DFT results

- Na4 S1 Se4 W1 (P21/c, #14): r²SCAN net magnetic moment μ 0.00 Bohr magnetons per atom
- Mo4SeF16 (P-1): r2SCAN+U+rVV10 net magnetic moment μ 0.00 Bohr magnetons per atom
- HgC6As (P3): r2SCAN+rVV10 net magnetic moment μ 0.00 Bohr magnetons per atom
- Cr8Ga4CN3 (P63/mmc): r²SCAN net magnetic moment μ 0.02 Bohr magnetons per atom
- Cu7 Lu1 O12 (Im-3, #204): r²SCAN net magnetic moment μ 0.00 Bohr magnetons per atom
- Mn1 N2 Na2 (Ibam, #72): r²SCAN net magnetic moment μ 0.00 Bohr magnetons per atom
- Th2TcCo3 (C2/m): r²SCAN net magnetic moment μ 0.27 Bohr magnetons per atom
- C1 Hf1 Zr2 (R3m, #160): r²SCAN net magnetic moment μ 0.00 Bohr magnetons per atom
- In1 Sn2 V9 (P42/mmc, #131): r²SCAN net magnetic moment μ 0.00 Bohr magnetons per atom
- Cr1 O4 Re1 (P2/c, #13): r2SCAN+U net magnetic moment μ 0.00 Bohr magnetons per atom
- F1 Li1: r²SCAN net magnetic moment μ 0.00 Bohr magnetons per atom
- Ni2 Pd3 (I4/mmm, #139): r²SCAN net magnetic moment μ 0.58 Bohr magnetons per atom
- Ba6 Ni3 O11 (Immm, #71): r²SCAN (remark: the magnetic order is undecided) net magnetic moment μ 0.13 Bohr magnetons per atom
- As2 Sb2 Sn2 Sr1 (R-3m, #166): r²SCAN net magnetic moment μ 0.00 Bohr magnetons per atom
- F1 Lu1 Mo1 O4 (P21/c, #14): HSE net magnetic moment μ 0.00 Bohr magnetons per atom
- N3 Sc1 Zn3 (P63/mcm, #193): r²SCAN net magnetic moment μ 0.00 Bohr magnetons per atom
- As2 Mg1 Si1 (Pna21, #33): r2SCAN+rVV10 net magnetic moment μ 0.00 Bohr magnetons per atom
- La2Fe3Sn5 (P2): r²SCAN (remark: the magnetic order is undecided) net magnetic moment μ 0.80 Bohr magnetons per atom
- FeCo5Ga6 (Immm): r²SCAN net magnetic moment μ 0.00 Bohr magnetons per atom
- SrHf2O5 (P21/c): r²SCAN net magnetic moment μ 0.00 Bohr magnetons per atom
- Ruddlesden-Popper SrLa2Al2O7: HSE net magnetic moment μ 0.00 Bohr magnetons per atom
- Cs2AgInCl6 double perovskite: HSEsol net magnetic moment μ 0.00 Bohr magnetons per atom
- Sr5P2O2 (Ima2): r2SCAN+rVV10 net magnetic moment μ 0.00 Bohr magnetons per atom
- Co2Pd4P (P4/mmm): r²SCAN net magnetic moment μ 0.00 Bohr magnetons per atom